| Compound | Symmetry | experiment | Method | Lattice parameter along the a axis [angstrom] |
|---|---|---|---|---|
| B2 cobalt aluminide | Pm3̄m | a = 2.864 Å (β, CsCl type) | r2SCAN | 2.834 |